Relaxed structures from a DFT study of the reaction CH3CH2I* → CH3CHI* + H* on Mo(110) precovered with 10.7 O per nm²

They can include metastable forms and reference structures, such as a clean host or a free molecule. Learned potentials proposed many of the starting structures, and made any amorphous part.

A slab (Mo64O12), relaxed in rev-vdW-DF2 with the first 32 atoms held:
76
Lattice="10.9074 0 0 -3.6358 10.2836 0 0 0 25" pbc="T T F"
Mo 0 0 6
Mo 2.727 0 6
Mo 5.454 0 6
Mo 8.181 0 6
Mo -0.909 2.571 6
Mo 1.818 2.571 6
Mo 4.545 2.571 6
Mo 7.272 2.571 6
Mo -1.818 5.142 6
Mo 0.909 5.142 6
Mo 3.636 5.142 6
Mo 6.363 5.142 6
Mo -2.727 7.713 6
Mo 0 7.713 6
Mo 2.727 7.713 6
Mo 5.454 7.713 6
Mo 0.909 1.285 8.226
Mo 3.636 1.285 8.226
Mo 6.363 1.285 8.226
Mo 9.089 1.285 8.226
Mo 0 3.856 8.226
Mo 2.727 3.856 8.226
Mo 5.454 3.856 8.226
Mo 8.181 3.856 8.226
Mo -0.909 6.427 8.226
Mo 1.818 6.427 8.226
Mo 4.545 6.427 8.226
Mo 7.272 6.427 8.226
Mo -1.818 8.998 8.226
Mo 0.909 8.998 8.226
Mo 3.636 8.998 8.226
Mo 6.363 8.998 8.226
Mo 5.456 0.008 10.446
Mo 7.272 2.564 10.448
Mo 2.754 7.704 10.449
Mo 4.573 10.25 10.429
Mo 1.855 2.534 10.488
Mo -0.897 2.55 10.481
Mo 4.572 2.559 10.47
Mo -1.802 5.138 10.481
Mo 0.942 5.121 10.495
Mo 3.684 5.117 10.474
Mo 6.361 5.146 10.47
Mo -2.725 7.713 10.477
Mo 0.019 7.707 10.464
Mo 5.48 7.699 10.458
Mo -3.622 10.265 10.479
Mo -0.891 10.277 10.483
Mo 6.459 1.22 12.555
Mo 8.258 3.896 12.64
Mo 1.869 6.306 12.649
Mo 0.963 8.838 12.629
Mo 3.618 8.996 12.573
Mo 1.003 1.213 12.719
Mo 9.123 1.348 12.671
Mo 2.838 3.709 12.707
Mo 0.131 3.792 12.734
Mo -0.852 6.364 12.741
Mo 4.56 6.423 12.724
Mo 7.338 6.454 12.719
Mo -1.773 8.9 12.721
Mo 3.729 1.138 12.799
Mo 5.642 3.86 12.792
Mo 6.352 9.045 12.75
O 5.132 2.183 13.817
O 3.189 5.37 13.844
O 2.358 0.267 13.908
O 10.401 0.412 13.887
O 1.453 2.849 13.911
O 9.534 2.962 13.859
O 0.505 5.451 13.896
O 5.914 5.466 13.902
O 8.629 5.467 13.897
O -0.373 8.011 13.889
O 4.852 8.123 13.853
O 7.685 8.092 13.922
